Calculated properties

Formula; Space group; Method; E_form [eV atom⁻¹]
cubic La3MgO; Pm-3m; r2SCAN+rVV10; -1.33